DFT results

compound, case, functional, remark, result
Si(001) 2×1 surface without co-adsorbates, "reaction GeH2* → Ge* + H2(g) (elimination from an adsorbed fragment; the group's H leaves with one of its own H atoms) bridging neighbouring atoms of two dimers in one row (Si and Si), 2.36 nm² simulation cell", transition-state theory on r2SCAN+rVV10, "not checked against measurements; a state with two lone dangling bonds may have a lower, spin-polarized form", log10 of the rate constant in s⁻¹ at 400 °C 1.1; log10 of the rate constant in s⁻¹ at 600 °C 4.0; log10 of the rate constant in s⁻¹ at 800 °C 5.8; log10 of the rate constant in s⁻¹ at 1000 °C 7.0
amorphous SiO2 with 4.1 OH per nm², "etch step (*O)2Si(OH)2 + H2O(g) + H2O(g) → (*O)Si(OH)3 + *OH + H2O(g) (H2O breaking the Si-O back bond, with a second H2O as the proton's relay), at a site where one Si atom starts bonded to O at 1.60, O at 1.63, O at 1.64, O at 1.64 Å, 1.45 nm² cell", transition-state theory on HSE06-D3(BJ)//r2SCAN+rVV10, "r2SCAN+rVV10 missed its lab check on barriers; a higher saddle may lie on the way; one patch of a glass that a learned potential made; one site of one small amorphous model; the surface is metastable, as it has a lower form", "log10 of the surface reaction rate constant in s⁻¹ at 25 °C, from the adsorbed state -10.9; log10 of the surface reaction rate constant in s⁻¹ at 250 °C, from the adsorbed state -2.1; log10 of the surface reaction rate constant in s⁻¹ at 600 °C, from the adsorbed state 2.5"
otherwise H-terminated Si(001)-(2×1), "reaction SiH2CH3* → SiH* + CH4(g) (elimination from an adsorbed fragment; the group's CH3 leaves with one of its own H atoms) at the two atoms of one dimer (Ge-SiH2CH3 and Ge-H), 2.36 nm² simulation cell", transition-state theory on RPBE//r2SCAN+rVV10, not checked against measurements, log10 of the rate constant in s⁻¹ at 400 °C -6.6; log10 of the rate constant in s⁻¹ at 600 °C -2.1; log10 of the rate constant in s⁻¹ at 800 °C 0.8; log10 of the rate constant in s⁻¹ at 1000 °C 2.8